DFT results

According to MACE-MPA-0 (machine-learned potential), B4 Re1 Tc1 (C2/m) (-0.75% equibiaxial strain in (001)) has a volume of 9.0 Å3/atom.
According to rVV10, α-FeSi₂ (remark: without LO-TO splitting) has a highest-frequency Γ mode without LO–TO splitting of 533 1/cm.
At the GGA-PBE level, Ca3 O4 Zn1 (Pm3̄m) shows a conduction-band effective mass of 0.19 mₑ.
At the GGA-PBE level, fcc Co (+1% (110) biaxial strain, out-of-plane dimension fixed) shows an average nearest-neighbour interatomic distance of 2.485 angstrom, a minimum first-shell coordination distance d_min of Co of 2.485 angstrom and a distance from Co to its farthest first-shell neighbor of 2.510 angstrom.
According to rSCAN, HfRuPdSi2 (I-4m2) has a theoretical VBM–CBM gap of 0.00 eV.
According to PBE+U, Cu5 O6 V2 (P1) has a magnetic moment per atom of 0.23 μ_B/atom.
At the GGA-PBE level, an isolated sheet of Hf1 Se4 Zr1 (ε_biax = +1% in plane) shows a lowest ω_opt(Γ) (< 0 if imaginary) of 49.56 1/cm.
According to PET-OMat-S (machine-learned potential), Zr3Mo4CrN8 (P3m1) has a lowest ω_opt(Γ) (< 0 if imaginary) of 63.71 1/cm.
According to r²SCAN, Ag2 Co3 Na4 O6 (C2/c) has a magnetic moment per atom of 0.20 μ_B/atom.
According to PET-OMat-S (machine-learned potential), Al1 Ga2 N4 Y1 (Pm) has a lowest ω_opt(Γ) (< 0 if imaginary) of 118.5 1/cm.
According to GGA-PBEsol, HfZn2Al (P4/mmm) has a calculated density of 8.799 g/cm3, an average nearest-neighbour interatomic distance of 2.815 angstrom, a unit-cell edge length a of 3.980 angstrom, a c lattice constant of 4.005 angstrom and a ⟨d⟩ from the Al site to its 12 NNs of 2.820 angstrom.
At the GGA-PBEsol level, Al2 Ga1 P3 (I4̄m2) (+1% equibiaxial strain in (100)) shows a c lattice constant of 16.53 angstrom, a calculated density of 2.905 g/cm3, an average nearest-neighbour interatomic distance of 2.370 angstrom, a minimum first-shell coordination distance d_min of Al of 2.370 angstrom, a distance from Al to its farthest first-shell neighbor of 2.383 angstrom and an εzz (z normal to the (100) plane) of -0.594 %.